Simulation summary

r2SCAN+rVV10 gives Cs3SeS2 (P31m) a net magnetization of 0.00 μB/atom.